Simulation summary

Compound, Functional, Remark, Si-I bond length in the transition state (breaking bond) [Å], TS imaginary mode frequency with a frozen slab (absolute value) [1/cm], net Bader charge of the adsorbate at the transition state [e], Change in forward activation energy on including zero-point energy [eV]
I transfer from adsorbed SiHI₃ to the Si/Ti-terminated C54-TiSi₂(131) surface (unit cell with a < b < c) to give SiHI₂* and I*, rev-vdW-DF2, it probably has a faster way to split; further bonds break past the saddle, 2.98, 88, -0.99, -0.02
SiI₃OCH₃* ⟶ SiI₂OCH₃* + I* on the Si-terminated ZrSi₂(021) surface (c < a < b), rev-vdW-DF2, -, 2.76, 23, -0.35, -0.02